* orthorhombic In3AsSb2 (010) (Imm2), 13.5-Å-thick slab: DFT-PBEsol CBM depth below vacuum 4.3 eV
* rhombohedral ordered Hg0.5Zn0.5S (11-20) (R3m), 4.0-Å-thick slab: HSE06@PBE CBM depth below vacuum 3.8 eV
* Sb2STe2 (R3m), sheet, 1 layer: PBE+D3(BJ) (remark: doubtful) CBM depth below vacuum 4.8 eV
* trigonal LiCuClBr (11-20) (P3m1), 7.8-Å-thick slab: WC CBM depth below vacuum 2.5 eV
* wurtzite GaAs (P63mc), (10-10) surface, 13.7 Å film: RPBE+D3 CBM depth below vacuum 3.7 eV [experiment: GaAs (F-43m): electron affinity = 4.07 eV (p-type)]
* WSe2, nanosheet: PW91 CBM depth below vacuum 3.5 eV
* stishovite (SiO2) (P42/mnm), (110) surface, 11.9 Å film: PBE+D3(BJ) CBM depth below vacuum 4.3 eV [experiment: SiO2 (amorphous): electron affinity = 0.9 eV (298 K)]
* beta-Si3N4 (0001) (P6_3/m), 4.4-Å-thick slab: DFT (LDA) CBM depth below vacuum 4.9 eV [experiment: Si3N4 (amorphous): electron affinity = 2 eV]